Calculated properties

Compound; Space group; Method; Remark; Result
triclinic InSb3S2Te4; P1, No. 1; rVV10; -; "shear modulus (VRH average) 11.26 GPa; E_Hill 29.18 GPa; Poisson's ratio from the Hill-averaged bulk and shear moduli 0.296"
tetragonal ScFeSi; I4/mmm, No. 139; MACE-MPA-0 (machine-learned potential); -; "shear modulus (VRH average) 51.46 GPa; E_Hill 132.0 GPa; elastic modulus C11 163.3 GPa; elastic modulus C12 56.56 GPa; elastic modulus C13 82.98 GPa; elastic modulus C33 138.0 GPa"
orthorhombic CaZnO2; Pnma, No. 62; MACE-MPA-0 (machine-learned potential); -; "shear modulus (VRH average) 54.38 GPa; E_Hill 137.3 GPa; highest zone-center phonon frequency of the computed cell 579.0 cm-1; Poisson's ratio from the Hill-averaged bulk and shear moduli 0.262; aggregate compressional wave velocity VP 6.062 km/s; transverse acoustic velocity vT in polycrystalline form 3.442 km/s"
rhombohedral Ir4BiAs3S4; R3, No. 146; HSE06; -; "shear modulus (VRH average) 113.4 GPa; E_Hill 279.8 GPa; mixing energy relative to IrBiS and IrAsS in the P213 structure 54.33 meV atom⁻¹; Poisson's ratio from the Hill-averaged bulk and shear moduli 0.234; aggregate compressional wave velocity VP 5.484 km/s; transverse acoustic velocity vT in polycrystalline form 3.231 km/s"
monoclinic NaMn3O6; C2/m, No. 12; MACE-MPA-0 (machine-learned potential); -; "shear modulus (VRH average) 32.82 GPa; E_Hill 85.95 GPa; Poisson's ratio from the Hill-averaged bulk and shear moduli 0.309; aggregate compressional wave velocity VP 5.739 km/s; transverse acoustic velocity vT in polycrystalline form 3.014 km/s; Debye temperature from elastic constants 426.3 K"
monoclinic Mn2Ta2O7; C2/m, No. 12; MACE-MPA-0 (machine-learned potential); not the ground state; "shear modulus (VRH average) 29.72 GPa; E_Hill 81.28 GPa; Poisson's ratio from the Hill-averaged bulk and shear moduli 0.368; aggregate compressional wave velocity VP 4.923 km/s; transverse acoustic velocity vT in polycrystalline form 2.252 km/s; Debye temperature from elastic constants 306.1 K"
rhombohedral ZnInF6; R-3, No. 148; SevenNet-0 (machine-learned potential); -; "shear modulus (VRH average) 13.24 GPa; E_Hill 28.03 GPa; elastic modulus C11 25.26 GPa; elastic modulus C12 -7.00 GPa; elastic modulus C13 8.43 GPa; elastic modulus C33 38.12 GPa"
orthorhombic Y2S2Te; Immm, No. 71; HSE06; -; "shear modulus (VRH average) 24.03 GPa; E_Hill 62.20 GPa; Poisson's ratio from the Hill-averaged bulk and shear moduli 0.294; aggregate compressional wave velocity VP 4.502 km/s; transverse acoustic velocity vT in polycrystalline form 2.431 km/s; Debye temperature from elastic constants 259.5 K"
Y2Pd2Ga; P4/mbm; PBEsol; -; "shear modulus (VRH average) 28.79 GPa; E_Hill 78.51 GPa; elastic modulus C11 112.7 GPa; elastic modulus C12 86.21 GPa; elastic modulus C13 84.91 GPa; elastic modulus C33 128.0 GPa"
L12 CrNi3; Pm-3m, No. 221; PET-OMat-S (machine-learned potential); -; "shear modulus (VRH average) 97.14 GPa; E_Hill 246.9 GPa; elastic modulus C11 264.4 GPa; elastic modulus C12 137.4 GPa; elastic modulus C44 129.2 GPa; Poisson's ratio from the Hill-averaged bulk and shear moduli 0.271"
rhombohedral ordered Cd0.25Hg0.75Se0.25S0.75; R3m, No. 160; Stillinger-Weber (force field); -; "shear modulus (VRH average) 26.27 GPa; E_Hill 69.13 GPa; highest zone-center phonon frequency of the computed cell 351.8 cm-1; mixing energy relative to CdHg3Se4 and CdHg3S4 in the P-43m structure 3.137 meV atom⁻¹; Poisson's ratio from the Hill-averaged bulk and shear moduli 0.316; aggregate compressional wave velocity VP 3.690 km/s"
orthorhombic ordered HfCuSn0.5Si0.5As0.5P0.5; I212121, No. 24; SevenNet-0 (machine-learned potential); -; "shear modulus (VRH average) 36.45 GPa; E_Hill 100.2 GPa; highest zone-center phonon frequency of the computed cell 285.6 cm-1; mixing energy relative to Hf2Cu2SnSiAs2 and Hf2Cu2SnSiP2 in the P-4m2 structure -0.384 meV atom⁻¹; Poisson's ratio from the Hill-averaged bulk and shear moduli 0.374; aggregate compressional wave velocity VP 4.452 km/s"
rhombohedral Mg4Ag3Sn; R-3m, No. 166; MACE-MPA-0 (machine-learned potential); -; "shear modulus (VRH average) 12.96 GPa; E_Hill 35.79 GPa; elastic modulus C11 86.04 GPa; elastic modulus C12 38.52 GPa; elastic modulus C13 29.36 GPa; elastic modulus C33 84.49 GPa"
orthorhombic In6P2As3Sb; Pmm2, No. 25; r2SCAN; -; "shear modulus (VRH average) 29.15 GPa; E_Hill 74.70 GPa; Poisson's ratio from the Hill-averaged bulk and shear moduli 0.281; calculated Vickers hardness (empirical relation) 4.402 GPa; aggregate compressional wave velocity VP 4.246 km/s; transverse acoustic velocity vT in polycrystalline form 2.343 km/s"
orthorhombic SrYAu2Al2; Pmn21, No. 31; MACE-MPA-0 (machine-learned potential); -; "shear modulus (VRH average) 26.05 GPa; E_Hill 68.58 GPa; highest zone-center phonon frequency of the computed cell 242.8 cm-1; mixing energy relative to SrAuAl and YAuAl in the Pnma structure 37.24 meV atom⁻¹; Poisson's ratio from the Hill-averaged bulk and shear moduli 0.316; aggregate compressional wave velocity VP 3.551 km/s"
tetragonal CaPbTeS; P4/mmm, No. 123; MACE-MPA-0 (machine-learned potential); -; "shear modulus (VRH average) 23.23 GPa; E_Hill 59.39 GPa; elastic modulus C11 73.77 GPa; elastic modulus C12 37.78 GPa; elastic modulus C13 20.73 GPa; elastic modulus C33 96.35 GPa"
NiPo; P63/mmc; PET-MAD-S 1.6 (machine-learned potential); -; "shear modulus (VRH average) 32.24 GPa; E_Hill 86.58 GPa; elastic modulus C11 137.2 GPa; elastic modulus C12 67.35 GPa; elastic modulus C13 75.30 GPa; elastic modulus C33 115.5 GPa"
Fe5Co3Pt2; P4/mmm; SevenNet-l3i5 (machine-learned potential); -; "shear modulus (VRH average) 40.14 GPa; E_Hill 107.3 GPa; elastic modulus C11 151.3 GPa; elastic modulus C12 62.14 GPa; elastic modulus C13 116.4 GPa; elastic modulus C33 148.6 GPa"
monoclinic FeIr2; C2/m, No. 12; MACE-MPA-0 (machine-learned potential); not the ground state; "shear modulus (VRH average) 140.1 GPa; E_Hill 355.1 GPa; Poisson's ratio from the Hill-averaged bulk and shear moduli 0.268; aggregate compressional wave velocity VP 4.969 km/s; transverse acoustic velocity vT in polycrystalline form 2.800 km/s; Debye temperature from elastic constants 388.1 K"
monoclinic NiAu2; C2/m, No. 12; EAM (force field); -; "shear modulus (VRH average) 32.92 GPa; E_Hill 92.16 GPa; Poisson's ratio from the Hill-averaged bulk and shear moduli 0.400; aggregate compressional wave velocity VP 3.440 km/s; transverse acoustic velocity vT in polycrystalline form 1.407 km/s; Debye temperature from elastic constants 192.0 K"
Ag10AlCd; C2/m; MACE-MPA-0 (machine-learned potential); -; "shear modulus (VRH average) 22.51 GPa; E_Hill 61.67 GPa; highest zone-center phonon frequency of the computed cell 168.7 cm-1; mixing energy relative to Ag5Al and Ag5Cd in the C2/m structure -1.226 meV atom⁻¹; Poisson's ratio from the Hill-averaged bulk and shear moduli 0.370; aggregate compressional wave velocity VP 3.410 km/s"
trigonal Co4Ni3Cu3; P3m1, No. 156; PET-OMat-S (machine-learned potential); -; "shear modulus (VRH average) 73.81 GPa; E_Hill 194.4 GPa; elastic modulus C11 294.6 GPa; elastic modulus C12 141.3 GPa; elastic modulus C13 99.96 GPa; elastic modulus C33 318.1 GPa"
monoclinic ordered Mg0.25Cd0.25Zn0.5Te; Pm, No. 6; SevenNet-l3i5 (machine-learned potential); -; "shear modulus (VRH average) 14.52 GPa; E_Hill 38.70 GPa; Poisson's ratio from the Hill-averaged bulk and shear moduli 0.333"
tetragonal ordered PbS0.25Se0.5Te0.25; P4/mmm, No. 123; PBEsol; -; "shear modulus (VRH average) 28.14 GPa; E_Hill 71.46 GPa; elastic modulus C11 88.46 GPa; elastic modulus C12 57.29 GPa; elastic modulus C13 10.58 GPa; elastic modulus C33 132.0 GPa"